{"compound": "monoclinic ZrO₂", "system": "(Mg_Zr + V_O) complex, charge 0, on the O site with 3 Zr at 2.05 to 2.16 Å, atom: Mg with 6 O at 2.03 to 2.28 Å, part of the defect", "method": "PBEsol ΔSCF on r²SCAN geometries", "remark": "such values missed their lab check, which had only other elements; the frozen core may make Mg's shifts 10 to 20% too large", "ΔEB(Mg 2p) relative to Mg_Zr (q = -2) [eV]": 0.38}
{"compound": "GaN", "system": "(Mg_Ga + Fᵢ) complex, charge -2, atom: Mg with 1 F at 1.88 Å and 4 N at 2.05 to 2.14 Å, part of the defect", "method": "PBEsol ΔSCF on r²SCAN geometries", "remark": "such values missed their lab check, which had only other elements; the frozen core may make Mg's shifts 10 to 20% too large", "ΔEB(Mg 2p) relative to Mg_Ga (q = -1) [eV]": -0.32}
{"compound": "MgO", "space_group": "Fm-3m", "system": "N on O's site, charge -1, atom: Mg with 1 N at 2.05 Å and 5 O at 2.14 to 2.15 Å, 2.1 Å from the defect", "method": "PBEsol ΔSCF on r²SCAN geometries", "remark": "such values missed their lab check, which had only other elements; the frozen core may make Mg's shifts 10 to 20% too large", "Mg 2p core-electron binding energy shift (ΔCEBE) relative to the pristine lattice [eV]": -0.97}
{"compound": "monoclinic HfO₂", "space_group": "P2₁/c", "system": "(Mg_Hf + Si_Hf) complex, charge -2, atom: Mg with 6 O at 1.98 to 2.19 Å, part of the defect", "method": "r²SCAN ΔSCF", "remark": "such values missed their lab check, which had only other elements; the frozen core may make Mg's shifts 10 to 20% too large", "ΔEB(Mg 2p) relative to Mg_Hf (q = -2) [eV]": -0.17, "Mg 2p initial-state CLS vs. Mg_Hf (q = -2) [eV]": -0.14, "Mg 2p XPS shift due to final-state effects (referenced to magnesium substituting for hafnium in the -2 charge state) [eV]": -0.03}
{"compound": "alpha-Al₂O₃", "space_group": "R3̄c", "system": "(F_O + Mg_Al) complex, charge 0, atom: Mg with 5 O at 1.93 to 2.07 Å and 1 F at 1.98 Å, part of the defect", "method": "PBEsol ΔSCF on r²SCAN geometries", "remark": "such values missed their lab check, which had only other elements; the frozen core may make Mg's shifts 10 to 20% too large", "ΔEB(Mg 2p) relative to Mg_Al (q = -1) [eV]": 0.83}
{"compound": "InGaZnO₄", "space_group": "P2/m", "system": "(Ga_Zn + Mg_Zn) complex, Ga and Zn ordered in rows, charge +1, atom: Mg with 5 O at 1.96 to 2.20 Å, part of the defect", "method": "r²SCAN ΔSCF", "remark": "such values missed their lab check, which had only other elements; the frozen core may make Mg's shifts 10 to 20% too large", "ΔEB(Mg 2p) relative to Mg_Zn (q = 0) [eV]": 0.36, "Mg 2p initial-state CLS vs. Mg_Zn (q = 0) [eV]": 0.36, "Mg 2p XPS shift due to final-state effects (referenced to magnesium substituting for zinc in the 0 charge state) [eV]": 0.00}
{"compound": "α-quartz SiO₂", "system": "(Mg_Si + Mg_Si) complex, charge 0, atom: Mg with 4 O at 1.88 to 2.16 Å, part of the defect", "method": "PBEsol ΔSCF on r²SCAN geometries", "remark": "such values missed their lab check, which had only other elements; the frozen core may make Mg's shifts 10 to 20% too large", "ΔEB(Mg 2p) relative to Mg_Si (q = -2) [eV]": 4.15}
{"compound": "HfZrO4", "space_group": "Pc", "system": "Mg on Hf's site next to a vacancy of O, polar orthorhombic phase, Hf and Zr in alternate (001) planes, charge -2, on the O site with 2 Hf at 2.13 to 2.25 Å and 2 Zr at 2.13 to 2.26 Å, atom: Mg with 6 O at 2.05 to 2.22 Å, part of the defect", "method": "r²SCAN ΔSCF", "remark": "such values missed their lab check, which had only other elements; the frozen core may make Mg's shifts 10 to 20% too large", "ΔEB(Mg 2p) relative to Mg_Hf (q = -2) [eV]": -0.30, "Mg 2p initial-state CLS vs. Mg_Hf (q = -2) [eV]": -0.19, "Mg 2p XPS shift due to final-state effects (referenced to magnesium substituting for hafnium in the -2 charge state) [eV]": -0.11}